{"compound": "a shorted capacitor of wurtzite ZnO (0001) between O-ended IrO2(101) electrodes", "system": "8 cation planes thick, rutile IrO2 strained to fit the film, abrupt single-domain model", "method": "PBEsol on r²SCAN+rVV10 geometries", "remark": "the same calculation in HSE06 missed its lab check; sensitive to spin; a band edge is near the Fermi level in r2SCAN+rVV10, so carriers may spill into the film", "electron barrier (interface that the polarization points away from) [eV]": 0.28, "electron barrier (interface that the polarization points toward) [eV]": -0.31, "hole barrier (interface that the polarization points away from) [eV]": 0.44, "hole barrier (interface that the polarization points toward) [eV]": 1.03}
{"compound": "short-circuited Pt(111)/wurtzite AlN(0001)/Pt(111) capacitor", "system": "8 cation planes thick, fcc Pt strained to fit the film, abrupt single-domain model, with 1 N removed and 1 O added for each outermost cation at its top interface, polarized toward the top interface", "method": "HSE06 band edges on the r²SCAN+rVV10 line-up", "remark": "this method missed its lab check; an electrode reconstructed", "electron barrier (interface that the polarization points away from) [eV]": 3.48, "electron barrier (interface that the polarization points toward) [eV]": 0.83, "hole barrier (interface that the polarization points away from) [eV]": 2.11, "hole barrier (interface that the polarization points toward) [eV]": 4.76}